crystal	space group	case	theory	work function [eV]
RhCo2Ni2Al5 (110) surface	P4/mmm, no. 123	d_slab = 4.0 Å	HSE06 hybrid DFT	4.69